Within transition-state theory on r²SCAN+rVV10 (no better than guessing on published processes), the initial uptake of HfCl4 after the inhibitor 2,2,6,6-tetramethyl-3,5-heptanedione (enol) (100 Pa; a layer with a one-molecule gap in each cell wherever it stays) on bare Cu(111) versus amorphous SiO2 with 4.1 OH per nm² (precursor at 10 Pa) (remark: this method missed its lab check on sticking probabilities; first steps on ideal surfaces, not a film's selectivity; one patch of a glass that a learned potential made; the limits are for a further step that takes 1 s or no time; the slab has a lower form; this approach missed its lab check on selectivity; uptake on Cu(111) is rough; uptake on SiO2 may be too low) is found to have a log10 uptake-rate ratio, Cu(111) over SiO2, at 250 °C (lower bound) of -2.7, a log10 uptake-rate ratio, Cu(111) over SiO2, at 350 °C (lower bound) of -4.8, an upper limit of log10 of the uptake rate on Cu(111) over that on SiO2 at 250 °C of 0.0 and an upper limit of log10 of the uptake rate on Cu(111) over that on SiO2 at 350 °C of 0.0.